Task: estimate the r2SCAN+D3(BJ) result for Al2 As2 Ga1 N1 (Imm2, #44).
Answer: density of states within about 0.2 eV of the Fermi level 0.012 states/eV per atom

Task: estimate the DFT-PBE result for Hf1 N3 Ti2(001) surface (Immm, #71) (4.6 Å film).
Answer: density of states within about 0.2 eV of the Fermi level 0.499 states/eV per atom

Task: estimate the DFT-PBEsol result for Al1 C2 Zr1 (P4/mmm, #123).
Answer: density of states within about 0.2 eV of the Fermi level 0.597 states/eV per atom and mean Fermi velocity 4.509 10⁵ m/s

Q: What does vdW-DF-cx give for Au3 Co1 Cu2 Sn6(10-10) surface (P-3m1, #164) (10.8 Å film)?
A: The density of states within about 0.2 eV of the Fermi level is 0.539 states/eV per atom.

Q: What does DFT (LDA) give for Ir1 Si2 Ti1 (P21/m, #11)?
A: The density of states within about 0.2 eV of the Fermi level is 0.544 states/eV per atom.

Q: What does DFT-PBE give for NiAs-type NiBi(10-10) surface (3.6 Å film)?
A: The density of states within about 0.2 eV of the Fermi level is 1.370 states/eV per atom.

Q: What does DFT-PBE give for Co1 Mo2 S4(001) surface (C2/m, #12) (5.4 Å film)?
A: The density of states within about 0.2 eV of the Fermi level is 0.947 states/eV per atom.

Task: estimate the PW91 result for hcp Hf.
Answer: density of states within about 0.2 eV of the Fermi level 0.801 states/eV per atom and mean Fermi velocity 3.956 10⁵ m/s

Task: estimate the PBE+D3(BJ) result for a two-dimensional crystal of S1 Sb1 Sc1 Te2 (R3m, #160) (2 layers) (remark: doubtful).
Answer: density of states within about 0.2 eV of the Fermi level 0.249 states/eV per atom

Q: What does DFT (LDA) give for the (11-20) surface of ZrTiC2 (R-3m) (8.0 Å film)?
A: The density of states within about 0.2 eV of the Fermi level is 0.434 states/eV per atom.

Task: estimate the DFT-PBE result for the (010) surface of CoNiGe2 (Pmn21) (16.0 Å film).
Answer: density of states within about 0.2 eV of the Fermi level 0.687 states/eV per atom

Task: estimate the r2SCAN+D3(BJ) result for Ga2 Ge1 Te1 (R3m, #160).
Answer: density of states within about 0.2 eV of the Fermi level 0.026 states/eV per atom